Task: estimate the LDA result for Ni₃Co₃Fe₂ in P-4m2, #115 (-0.5% biaxial strain in the (001) plane).
Answer: volume 10.2 Å³/atom

Q: What does GFN1-xTB (tight binding) give for Sn4Ge3Si3 in R3m (remark: without LO-TO splitting)?
A: The highest zone-center phonon frequency is 364 cm-1.